Computed values

r2SCAN+rVV10 gives a surface O atom (bonded to Si, and to Si of the adsorbate; 0.9 Å below the adsorbate-free surface's top heavy atom) beside reacted SiHMe3 (split into C3H9Si (on O) and H (on Si)) on dried a-SiO2 with strained, exposed Si atoms and 1.4 free OH groups per nm² (areal coverage of 0.69 per square nanometer) (remark: one small patch, and a learned potential made the glass; the surface is metastable, as it has a lower form; other products may be lower) a bond length O-Si of 1.60 Å and a bond length O-Si (to the adsorbate) of 1.65 Å.